Computed values

## AuCu₄In₃Sn₄ (I-42m, #121)
LAK results
remark: doubtful
average DOS within approximately ±0.4 eV of the Fermi level: 0.348 states/eV per atom

## TiZr (P-3m1, #164), superlattice with 2/2 periodicity
DFT-PBEsol results
average DOS within approximately ±0.4 eV of the Fermi level: 1.291 states/eV per atom
polarization-averaged intraband plasma energy: 3.260 eV
ħω_p,ab: 3.494 eV
c-axis Drude plasma frequency: 2.730 eV
directionally averaged resistivity–mean free path product: 16.04 10⁻¹⁶ Ω m²
ab-plane ρ × λ: 14.45 10⁻¹⁶ Ω m²

## Ge₂InLa₄SnZn₄ (Imm2, #44)
DFT-HSE06 results
average DOS within approximately ±0.4 eV of the Fermi level: 0.595 states/eV per atom

## Hf₃Pb₄Y₄Zr (C2/m, #12)
DFT-HSE06 results
average DOS within approximately ±0.4 eV of the Fermi level: 0.942 states/eV per atom

## CSc₃Zn (Pm-3m, #221)
DFT-HSE06 results
average DOS within approximately ±0.4 eV of the Fermi level: 0.665 states/eV per atom
highest Gamma-point phonon wavenumber of the calculated cell: 503.3 cm-1

## CoFeGe₂Sc (F222, #22)
MS2 results
remark: doubtful: a missing or small moment may come from starting with too little spin, or none
average DOS within approximately ±0.4 eV of the Fermi level: 0.591 states/eV per atom

## Au₃Cu₂Sn (C2/m, #12)
WC results
average DOS within approximately ±0.4 eV of the Fermi level: 0.318 states/eV per atom

## Cu₄Ni₂PtRh (Fmm2, #42)
r2SCAN-L results
average DOS within approximately ±0.4 eV of the Fermi level: 0.959 states/eV per atom
spin polarization P close to the Fermi level: -29.59 %
highest spin magnetic moment among all atomic sites: 0.563 μB

## CdPd₆Pt₃Tl₂ (C2/m, #12)
DFT-PBEsol results
average DOS within approximately ±0.4 eV of the Fermi level: 0.831 states/eV per atom
G_Hill: 42.85 GPa
VRH-averaged elastic modulus E: 119.2 GPa
highest Gamma-point phonon wavenumber of the calculated cell: 193.3 cm-1
isotropic Poisson ratio (VRH): 0.391
polycrystalline longitudinal sound velocity: 3.983 km s⁻¹

## AuHf₄Rh (P4/mmm, #123)
TM results
average DOS within approximately ±0.4 eV of the Fermi level: 0.608 states/eV per atom

## Al₂Y₃Zn (P4/mmm, #123)
SG4 results
average DOS within approximately ±0.4 eV of the Fermi level: 0.551 states/eV per atom

## BaSrPtI (P21/m)
DFT-r2SCAN results
average DOS within approximately ±0.4 eV of the Fermi level: 0.431 states/eV per atom
G_Hill: 12.47 GPa
VRH-averaged elastic modulus E: 32.76 GPa
highest Gamma-point phonon wavenumber of the calculated cell: 134.4 cm-1
isotropic Poisson ratio (VRH): 0.313
polycrystalline longitudinal sound velocity: 2.675 km s⁻¹

## CoFe₃Sn₈ (P422, #89)
BEEF-vdW results
average DOS within approximately ±0.4 eV of the Fermi level: 0.808 states/eV per atom
spin polarization P close to the Fermi level: -7.12 %
highest spin magnetic moment among all atomic sites: 2.231 μB

## Au₃Pt (P4/mmm, #123)
WC results
average DOS within approximately ±0.4 eV of the Fermi level: 0.464 states/eV per atom

## Zr2PdSi2 (C2/m)
DFT-r2SCAN results
average DOS within approximately ±0.4 eV of the Fermi level: 0.563 states/eV per atom
highest Gamma-point phonon wavenumber of the calculated cell: 434.0 cm-1

## Al₂Ga₂La (Fmmm, #69)
DFT-HSE06 results
average DOS within approximately ±0.4 eV of the Fermi level: 0.385 states/eV per atom